PBEsol gives ordered PbSi0.25Ge0.75 (P3m1, no. 156) (same cell size and shape as Sn4SiGe3) (remark: without LO-TO splitting) a highest zone-center phonon of 366 cm-1.
HSE06 gives V3Cu (Cmmm, no. 65) (remark: without LO-TO splitting) a highest zone-center phonon of 251 cm-1.
PET-OMAD-S (machine-learned potential) gives Pd2AgSn2 (P-3m1, no. 164) (remark: without LO-TO splitting) a highest zone-center phonon of 191 cm-1.
r2SCAN+rVV10 predicts that Pb2BiNbO6 (R3, no. 146) (remark: without LO-TO splitting) has a highest zone-center phonon of 691 cm-1.
r2SCAN gives In3Ga2P4Sb (R3m) (+0.8% biaxial strain in the (0001) plane) (remark: without LO-TO splitting) a highest zone-center phonon of 356 cm-1.
PET-OMAD-S (machine-learned potential) predicts that Hf2GaAl3 (R-3m) (remark: without LO-TO splitting) has a highest zone-center phonon of 474 cm-1.
PET-OMAD-S (machine-learned potential) gives ZrGaAl2 (I4/mmm, no. 139) (remark: without LO-TO splitting) a highest zone-center phonon of 300 cm-1.
PET-MAD-S 1.6 (machine-learned potential) gives CsYO2 (R-3m, no. 166) (remark: without LO-TO splitting) a highest zone-center phonon of 452 cm-1.
PBEsol predicts that ordered In0.4Al0.6P (Imm2, no. 44) (remark: without LO-TO splitting) has a highest zone-center phonon of 437 cm-1.
PET-OMAD-S (machine-learned potential) predicts that ordered Ba0.5Sr0.25Ca0.25S (P2/m, no. 10) (+1.5% strain applied along the [100] axis) (remark: without LO-TO splitting) has a highest zone-center phonon of 243 cm-1.
HSE06 gives CaScPt2Zn (I-4m2, no. 119) (remark: without LO-TO splitting) a highest zone-center phonon of 259 cm-1.
HSE06 gives La3ZnIn2 (P4/mmm, no. 123) (remark: without LO-TO splitting) a highest zone-center phonon of 116 cm-1.
PET-MAD-S 1.6 (machine-learned potential) predicts that ordered In0.4Ga0.2Al0.4Sb (I-4m2, no. 119) (remark: without LO-TO splitting) has a highest zone-center phonon of 322 cm-1.
PET-OMAD-S (machine-learned potential) predicts that Lu3TaN4 (Cmmm, no. 65) (remark: without LO-TO splitting) has a highest zone-center phonon of 649 cm-1.
HSE06 predicts that ScGe2 (Cmcm, no. 63) (+2% biaxial strain parallel to (001), zero out-of-plane strain) (remark: without LO-TO splitting) has a highest zone-center phonon of 262 cm-1.
PET-OMAD-S (machine-learned potential) predicts that Ga5AlP2Sb4 (P3m1, no. 156) (remark: without LO-TO splitting) has a highest zone-center phonon of 346 cm-1.